Computed values

bare (111)-oriented iridium surface, surface Ir atom (bonded to 9 Ir, and to N of the adsorbate; 0.1 Å above the adsorbate-free surface's top heavy atom; one of 2 alike) beside the adsorbed product of the step N2H4 → NH2* + NH2* (N2H4 dissociates at its N-N bond), adsorption density 0.98 nm⁻²
functional: r2SCAN ΔSCF on r2SCAN+rVV10 geometries
remark: the product may have lower forms
Ir 4f7/2 binding energy (referenced to the Fermi level, calibrated to one measured line): 60.78 eV
Ir 4f7/2 binding energy shift relative to the substrate peak: -0.03 eV
initial-state contribution to the Ir 4f7/2 core-level shift relative to the substrate peak: -0.11 eV
Ir 4f7/2 final-state shift vs. the substrate line: 0.08 eV